DFT results

magnesium copper gallium selenide (Mg2CuGaSe4) in I-4, #82, at 6 GPa | HSE06 hybrid DFT | average volume per atom 22.1 Å³/atom
magnesium zinc mercury telluride (MgZn3Hg2Te6) in C2, #5, +1.6% biaxial strain in the (001) plane | PET-OMAD-S (machine-learned potential) | average volume per atom 31.3 Å³/atom
Ag2HfSO6 in Fm-3m, #225, at 10 GPa | r²SCANh | average volume per atom 9.9 Å³/atom
calcium vanadium chromium fluoride (Ca2VCrF10) in P-1, #2, at 6 GPa | HSE06 hybrid DFT | average volume per atom 12.9 Å³/atom
tin germanide (SnGe) in C2/m, #12 | DFT (PBEsol) | average volume per atom 28.5 Å³/atom
Ag4SnBi intermetallic in F-43m, #216 | WC | average volume per atom 20.5 Å³/atom
Rb4AuI2Cl in P2/m, #10 | DFT (PBEsol) | average volume per atom 42.9 Å³/atom
Zr2Sn in Pnma | DFT (PBEsol) | average volume per atom 21.6 Å³/atom
Ta3VO8 in I-42m | SevenNet-l3i5 (machine-learned potential) | average volume per atom 10.7 Å³/atom
stannite BeCu2SnSe4 in I-42m, #121 | PET-OMAD-S (machine-learned potential) | average volume per atom 21.0 Å³/atom
Na2GaBO4 in I-4, #82 | SevenNet-l3i5 (machine-learned potential) | average volume per atom 11.0 Å³/atom
rubidium potassium sodium arsenide (Rb4KNaAs2) in P-6m2, #187 | PET-OMAD-S (machine-learned potential) | average volume per atom 37.4 Å³/atom
lanthanum iron nickel oxide (La2FeNiO6) in R-3, #148 | r2SCAN meta-GGA (remark: doubtful: the run may have ended in a false, metastable or unconverged electronic or spin state) | average volume per atom 11.4 Å³/atom
tin zinc selenide (SnZnSe2) in P3m1, #156 | HSE06+D3(BJ) | average volume per atom 26.5 Å³/atom
Ca3ScNP2 in Immm, #71 | MACE-MPA-0+D3(BJ) (machine-learned potential) | average volume per atom 19.9 Å³/atom
BaNi4InO7 in F-43m | DFT (PBEsol) | average volume per atom 12.5 Å³/atom